Crystal	System	Method	net Hirshfeld charge on the P atom [e]	Hirshfeld charge on the trimethylsilyl ligand [e]	Hirshfeld charge q(Cl) per atom [e]
gaseous P(SiMe3)Cl2	name: dichloro(trimethylsilyl)phosphine	ωB97X-D3(BJ)	0.08	0.10	-0.09